Calculated properties

r2SCAN meta-GGA predicts that Zr7NbN8 [Fm-3m] has a shear elastic modulus of 157 GPa and a modulus of elasticity of 394 GPa.

r2SCAN meta-GGA predicts that Zr$_7$Sr$_2$O$_{16}$ [P$\bar{1}$] has an ion-clamped dielectric constant of 4.58, a frequency of the lowest-lying optic mode at the zone centre of 70 cm⁻¹, a highest phonon frequency at Γ with the non-analytical term correction of 745 cm⁻¹ and an average polar-mode frequency ⟨ω⟩ of 112 cm⁻¹.